Crystal, Symmetry, Case, Theory, Remark, Result
the reaction CoCl* + H* → Co* + HCl* on Si-terminated CoSi2(111), -, -, optB88-vdW//rev-vdW-DF2, this method puts whole depositions too far uphill, reaction energy (each species adsorbed separately) 1.02 eV
"substrate-free ZrO2 film 6 cation layers thick, cut parallel to the (101) plane of the tetragonal P42/nmc crystal", -, "both faces clean, 1 O vacancy and 2 substitutional Gd (Zr site, mid-film) per 45 Å² cell, (hkl) in the 3.6 × 3.6 × 5.2 Å setting", r²SCAN+rVV10, not checked against measurements; the doped film is only metastable, solution energy (taking up bixbyite Gd2O3 and giving off monoclinic ZrO2) -0.156 eV per Gd; magnitude of the change on doping in the vacuum-level step 0.05 eV
rutile titanium dioxide, P42/mnm, "Al–vacancy defect pair (Al_Ti–V_O), charge 0, spin 1/2, about C1 symmetry, nucleus: O with 3 Ti at 1.86 to 2.00 Å, 2.0 Å from the atom with the most spin", r²SCAN on HSE06 geometries, in a test radical the isotropic part was over 25% off the all-electron value, isotropic ¹⁷O hyperfine coupling a 5.53 MHz; axial ¹⁷O hyperfine coupling b (A∥ = a + 2b) -3.27 MHz
"H interstitial (H_i) near the interface, o-HfO2(100) on a-SiO2", -, "0.8 Å into the amorphous SiO2 from interface 2, bonded to 1 O at charge +1, bonded to 2 Hf at charge -1, Fermi level at the VBM of orthorhombic HfO2, against H2 molecules", r2SCAN meta-GGA, one site in one model; not checked against measurements, formation energy (charge +1) -3.17 eV
amorphous In-Ga-Zn oxide (In:Ga:Zn = 2:2:1), -, "O atom (bonded to 3 In and 1 Zn at 1.93 to 2.61 Å), defect-free, quenched sample 8", LAK on r²SCAN geometries, such values missed their lab check; a learned potential made the glass, quadrupole coupling C_Q of ¹⁷O 2.13 MHz
amorphous MoO3 with 4.1 OH per nm² (a model of molybdenum's native oxide), -, "reaction Ru(tmm)(CO)3 → Ru(tmm)(CO)2* + CO (Ru(tmm)(CO)3 = tricarbonyl(trimethylenemethane)ruthenium) at a full inhibitor layer of acetic acid (bound by AcOH + OH* → C2H3O2* + H2O; 4.1 per nm²), 1.46 nm² cell, gas at 10 Pa", transition-state theory on r²SCAN+rVV10, "not checked against measurements; a structure isn't fully relaxed; from a constrained structure, not a true saddle; one patch of a glass that a learned potential made; the reference layer relaxed to a lower form; with estimated vibrations", "log10 of the net rate per site in s⁻¹, ignoring competing reactions (150 °C) -15.0; log10 of the net rate per site in s⁻¹, ignoring competing reactions (250 °C) -12.2; log10 of the net rate per site in s⁻¹, ignoring competing reactions (350 °C) -10.2"
C substituting for Si at the coincidence interface of tetragonal MoSi2(110) with β-Si3N4(0001), -, "most stable site, one solute atom per 0.53 nm², matched at 3:1 surface cells, rotated by 29.9°, Si3N4 strained by 3.1% and 2.8%", r2SCAN meta-GGA, "an idealized interface, with no sites tried inside the Si3N4", shortest C-Si distance from the solute 1.92 Å; shortest C-Mo distance from the solute 2.06 Å; Bader charge of the C solute -1.63 e; Voronoi volume of the C solute 12.6 Å³
gas-phase reaction Si(CH3)3(OH) → Si(CH2)(CH3)2 + H2O, -, -, r²SCAN+rVV10//PBE0-D3(BJ), the same calculation in ωB97M-V missed its lab check on main-group barriers; the saddle lies below the separated products, activation enthalpy at 298 K (one step) 295.8 kJ/mol
adsorbed CH2CHI on Ir(111), -, -, optB88-vdW//rev-vdW-DF2, "the same calculation in rev-vdW-DF2 missed its lab check; some starts fell apart, so it may be short-lived", "adsorption energy (negative if bound) -1.81 eV; formation energy (against CH4(g), HI(g) and H2(g)) 1.00 eV"
an O vacancy with added H near the interface of amorphous Al2O3 on β-Ga2O3(-201), -, 1.1 Å into the amorphous Al2O3 from interface 1, HSE06 hybrid DFT, one site in one model; a lower structure may be missing; the passivant doesn't stay bonded at the defect; a nearby site is lower; a lower state of another sort isn't counted; not checked against measurements, binding energy (positive if bound) relative to interstitial H 5.3 Å into the amorphous Al2O3 (Fermi level at the VBM of β-Ga2O3) -1.04 eV; binding energy (positive if bound) relative to interstitial H 5.3 Å into the amorphous Al2O3 (Fermi level at mid-gap of β-Ga2O3) -1.04 eV
CH2C(O)CHNC* → CH2C(CH)O* + CN* on Cu(111), -, -, optB88-vdW//rev-vdW-DF2, the same calculation in rev-vdW-DF2 missed its lab check, activation barrier from the adsorbed reactant 1.21 eV
O vacancy near the interface of SiO2 on the (0001) and (000-1) faces of 4H-SiC, -, "3.1 Å into the amorphous SiO2 from interface 1, the Si face, (0001), of 4H-SiC against SiO2, total charge 0, reaction: Si-Si + H2 → Si-H + H-Si", HSE06 hybrid DFT, one path at one site in one model; not checked against measurements, energy of the initial state relative to the neutral site alone and H2 in the gas 0.68 eV; energy of the transition state relative to the neutral site alone and H2 in the gas 2.42 eV; energy of the final state relative to the neutral site alone and H2 in the gas -0.13 eV
clean TiN(100) surface, -, "reaction SiMe2(tBu)(NMe2) → SiMe2(tBu)* + NMe2* (SiMe2(tBu)(NMe2) = (tert-butyl)(dimethylamino)dimethylsilane), 1.16 nm² periodic slab model", optB88-vdW//r²SCAN+rVV10, not checked against measurements, reaction energy (from the separated reactants to the adsorbed products) -0.52 eV
"otherwise clean Si(001)-2×1, with its top layer of Ge", -, "reaction BCl* → B* + Cl* (decomposition of an adsorbed fragment; the group's Cl moves to a surface Ge atom that is three or more bonds from its site) bridging neighbouring atoms of two dimers in one row (Ge and Ge), 2.36 nm² cell", rev-vdW-DF2//r²SCAN+rVV10, not checked against measurements; the surface rearranged as it relaxed, "reaction energy 0.89 eV; reaction energy (to the product, at the best site found) 0.66 eV"
GaEt3 adsorbed on bare Ti(0001), -, "molecular adsorption, coverage 0.84 nm⁻²", r²SCAN+rVV10, "the slab's magnetism is unchecked; the slab's magnetism is probably much exaggerated; at best metastable, as a reacted form is lower in r2SCAN+rVV10", shortest bond from adsorbate Ga to surface Ti 2.67 Å; shortest bond from adsorbate C to surface Ti 2.09 Å; shortest bond from adsorbate H to surface Ti 1.97 Å; largest change in Ga-C bond length on adsorption 0.268 Å; largest change in C-H bond length on adsorption 0.055 Å; largest change in C-C bond length on adsorption -0.020 Å
third transition state in the aqueous cleavage of the Si-O bond of Si(OSiH3)2(NH2)-OSiH3 (a cluster model of silicon oxynitride) by H3PO4, -, "3 further explicit waters, etchant at 1 mol/L, associative path; at this point: 3 H transfers", ωB97M-V/SMD//B3LYP-D4, -, Si-O Wiberg bond order (bond to the leaving group) 0.59; intrinsic atomic orbital charge on the central Si 1.79 e; intrinsic atomic orbital charge on the leaving O -1.02 e